V3WC4 in P4/mmm / DFT-HSE06 / formation energy per atom -0.4 eV/atom
Ir$_{2}$CoPtSi$_{2}$ in P3m1 / PET-OMat-S (machine-learned potential) / formation energy per atom -0.4 eV/atom
Sr2AgMg in P21/m / DFT-PBEsol / formation energy per atom -0.1 eV/atom
BAl$_{3}$P$_{2}$As$_{2}$ in Cmm2 / DFT-r2SCAN / formation energy per atom -0.4 eV/atom